DFT results

compound & symmetry & theory & remark & formation energy referenced to the P4/mmm phases of YbSb$_{2}$O$_{4}$Br and YbSb$_{2}$O$_{4}$Cl [meV/atom] \\
\hline
Yb2Sb4O8BrCl & I4/mmm & DFT-HSE06 & doubtful: it includes the strain energy of another functional's geometry & -2.133 \\